First-principles data

At the r²SCAN level, PdAuAl4 (space group P4/mmm) shows a ⟨V_Bader⟩(Pd) of 34.8 Å³, a ⟨V_Bader⟩(Au) of 37.2 Å³ and a ⟨V_Bader⟩(Al) of 8.5 Å³.